r2SCAN with HSE06 band edges gives a vanadium atom occupying a Ti lattice site in bismuth pyrotitanate (Bi2Ti2O7) (space group C2/m) a number of unpaired electrons (q = +1) of 0.00, a number of unpaired electrons (q = 0) of 1 and a number of unpaired electrons (q = -1) of 2.
r2SCAN meta-GGA predicts that a Ti_Hf-F_O pair in hafnium silicate (HfSiO4) (space group I41/amd) has an E_bind for (F_O-Ti_Hf)[+] formed from F_O[+] + Ti_Hf[0] (energy cost of separating the pair) of 0.26 eV, an E_bind for (F_O-Ti_Hf)[0] formed from F_O[+] + Ti_Hf[-] (energy cost of separating the pair) of 0.82 eV and an E_bind for (F_O-Ti_Hf)[-] formed from F_O[0] + Ti_Hf[-] (energy cost of separating the pair) of 1.09 eV.
r2SCAN with HSE06 band edges gives the S_i defect in CaB4S7 (space group Pmn21) a PL band width W(300 K) for electron capture by the +1 state of 0.45 eV.
r2SCAN with HSE06 band edges predicts that the Vac_Si defect in BaSnSi3O9 (space group P-6c2) (under the most favorable growth conditions for the defect) has a defect formation energy at the valence band maximum (q = -4) of 21.22 eV.
r2SCAN+rVV10 with HSE06 band edges gives interstitial Cl in ScOCl (space group Pmmn) a number of unpaired electrons (q = +1) of 0.00, a number of unpaired electrons (q = 0) of 1 and a number of unpaired electrons (q = -1) of 0.00.
r2SCAN+rVV10 predicts that the (011) surface of zinc azide (Zn(N3)2) (space group P21/c) (terminated by N (out of 3 N) over N, N, 2 N (out of 3 N) and N, from the bulk band edges) has an ionization potential of 7.4 eV.
r2SCAN meta-GGA gives the (100) surface of monoclinic Cr3Se4 (space group C2/m) (ending in Cr over Se) a vacuum work function of 5.5 eV.
r2SCAN meta-GGA gives the (100) surface of HfTa5C4 (space group C2/m) (ending in Ta2C over HfTaC2) a surface formation energy of 2.5 J/m2.
HSE06 hybrid DFT predicts that Si2BAs(112) surface (space group I-42d) (terminated by Si over Si and BAs, from the bulk band edges) has a CBM depth below vacuum of 4.8 eV.
HSE06 hybrid DFT predicts that the (11-2) surface of silica (SiO2) (space group C2/c) (terminated by O over O, from the bulk band edges) has an ionization potential of 9.5 eV. In experiments on SiO2 (amorphous), the ionisation energy is 9.4 eV.
r2SCAN meta-GGA predicts that Dy2Be2GeO7(201) surface (space group P-421m) (terminated by 2 O over O) (remark: 4f levels left out) has an ESS − EV (filled surface states) of 0.52 eV, an offset of the empty surface band minimum below the bulk CBM of 0.54 eV and a mean of the two principal surface stresses (tension positive) of 1.1 N/m.
r2SCAN with HSE06 band edges gives the La_Ba defect in γ-Ba4Ta2O9 (space group P63/m) (2b site (0, 0, 0)) (remark: further charges may be stable) a transition level ε(+/0) measured from the VBM of 4.79 eV and a transition level ε(+/0) measured down from the CBM of 0.80 eV.